Computed values

gas-phase dissociation SiMe3Et → SiMe2Et + CH3 | ωB97M-V//ωB97X-D3(BJ) (remark: not checked against measurements) | bond dissociation energy at 0 K 4.02 eV
gas-phase dissociation Ru(dmae) → Ru + dmae, dmae: 2-dimethylaminoethoxo | PBE0-D3(BJ)//ωB97X-D3(BJ) (remark: not checked against measurements; a ground state's spin is unsure; an atom's spin-orbit lowering may be too small) | bond dissociation energy at 0 K 2.93 eV
gas-phase dissociation GaH2(NMe3) → GaH2 + NMe3 | r2SCAN-D4//ωB97X-D3(BJ) (remark: not checked against measurements) | bond dissociation energy at 0 K 0.98 eV
cleavage of the VS–S bond in gas-phase VS2 | B2GP-PLYP-D3(BJ)//ωB97X-D3(BJ) (remark: not checked against measurements; spin-contaminated) | bond dissociation energy at 0 K 4.20 eV
the gas-phase dissociation MoMeCl4 → MoMeCl3 + Cl | B2GP-PLYP-D3(BJ)//ωB97X-D3(BJ) (remark: not checked against measurements) | bond dissociation energy at 0 K 2.24 eV
the gas-phase dissociation MoCl(PMe3)2 → Mo(PMe3)2 + Cl | ωB97M-V//ωB97X-D3(BJ) (remark: not checked against measurements) | bond dissociation energy at 0 K 4.89 eV
the gas-phase dissociation Ru(Me-amd)(CO) → Ru(CO) + Me-amd, Me-amd: N,N'-dimethylacetamidinato | PBE0-D3(BJ)//ωB97X-D3(BJ) (remark: not checked against measurements) | bond dissociation energy at 0 K 3.36 eV
the gas-phase dissociation C2F3Br → CF2CBr + F, parent molecule: bromotrifluoroethylene | r2SCAN-D4//ωB97X-D3(BJ) (remark: not checked against measurements) | bond dissociation energy at 0 K 4.87 eV
the gas-phase dissociation BH2(vinyl) → BH(vinyl) + H | ωB97M-V//ωB97X-D3(BJ) (remark: not checked against measurements) | bond dissociation energy at 0 K 4.36 eV
cleavage of the SnClBr–Cl bond in gas-phase SnCl2Br | PBE0-D3(BJ)//ωB97X-D3(BJ) (remark: not checked against measurements) | bond dissociation energy at 0 K 1.96 eV
gas-phase dissociation Mn(MeCp)(CO)2 → Mn(CO)2 + MeCp | PBE0-D3(BJ)//ωB97X-D3(BJ) (remark: not checked against measurements; a ground state's spin is unsure) | bond dissociation energy at 0 K 3.31 eV
gas-phase dissociation GeMe2F2 → GeMeF2 + CH3 | PBE0-D3(BJ)//ωB97X-D3(BJ) (remark: not checked against measurements) | bond dissociation energy at 0 K 3.41 eV